Simulation summary

At the PBEsol level, tetragonal Cs3RbN6I2 (space group P4, tetragonal) shows a shear sound speed (polycrystalline) of 1.452 km s⁻¹ and a θD from the mean sound velocity of 157.7 K.

At the PBEsol level, tetragonal GaGe2P (space group I-42d, tetragonal) shows a shear sound speed (polycrystalline) of 3.128 km s⁻¹ and a θD from the mean sound velocity of 370.3 K.

At the MACE-MPA-0 (machine-learned potential) level, monoclinic Ta4V4AlSn3 (space group P2/m, monoclinic) shows a shear sound speed (polycrystalline) of 2.781 km s⁻¹ and a θD from the mean sound velocity of 354.0 K.

According to r²SCAN, tetragonal MgSc3Mn2 (space group P4/mmm, tetragonal) (remark: doubtful: it relaxed to a cell whose proportions differ from the given one's by over 8%) has a shear sound speed (polycrystalline) of 3.053 km s⁻¹ and a θD from the mean sound velocity of 366.8 K.

At the PET-OMat-S (machine-learned potential) level, orthorhombic ZrTiPdPtSi2 (space group I2_12_12_1, orthorhombic) shows a shear sound speed (polycrystalline) of 2.913 km s⁻¹ and a θD from the mean sound velocity of 369.9 K.

At the HSE06 level, monoclinic Ba3SrHf2S8 (space group C2, monoclinic) shows a shear sound speed (polycrystalline) of 1.692 km s⁻¹ and a θD from the mean sound velocity of 180.5 K.

According to PET-MAD-S 1.6 (machine-learned potential), Ca3HfZr2N6 (space group C2/m) has a shear sound speed (polycrystalline) of 4.729 km s⁻¹ and a θD from the mean sound velocity of 658.1 K.

According to PBEsol, orthorhombic La2AgPt5Al4 (space group Cmmm, orthorhombic) has a shear sound speed (polycrystalline) of 2.559 km s⁻¹ and a θD from the mean sound velocity of 323.3 K.